RbCaVO4 (space group P21/m) by DD-r2SCANH with spin-orbit coupling -> DD-r²SCANH direct–fundamental gap difference Eg,dir − Eg 0.00 eV